{"formula": "hawleyite (CdS)", "case": "[001] axis strained uniaxially by -1.5%", "xc": "DFT-PBEsol", "E_strain [meV/atom]": 0.491, "σ_uniaxial (tensile > 0) [GPa]": -0.392}
{"formula": "GeS", "sg": "No. 160", "xc": "MACE-MPA-0 (machine-learned potential)", "remark": "without LO-TO splitting", "top zone-centre optical mode [cm⁻¹]": 202}
{"formula": "ordered MnTe0.5Se0.5", "sg": "No. 166", "case": "[11-20]–[0001] shear strain: +1.5%", "xc": "DFT-PBEsol", "⟨dNN⟩ [angstrom]": 2.665, "shortest Se nearest-neighbour distance [angstrom]": 2.614, "longest Se–neighbour distance in the first coordination sphere [angstrom]": 2.646}
{"formula": "BiYTeSe", "sg": "No. 160", "xc": "SevenNet-l3i5 (machine-learned potential)", "single-crystal elastic constant C11 [GPa]": 25.41, "single-crystal elastic constant C12 [GPa]": 89.37, "single-crystal elastic constant C13 [GPa]": 31.62, "single-crystal elastic constant C33 [GPa]": 36.77, "single-crystal elastic constant C44 [GPa]": -249.5}